Crystal  Space group  Functional  Result
GeMnO₂  Cmc2₁, orthorhombic  r²SCAN+rVV10  magnetization M 0.0 Bohr magnetons per atom
F₆GaTi  R3̄, rhombohedral  OFR2  formation enthalpy -3.0 eV per atom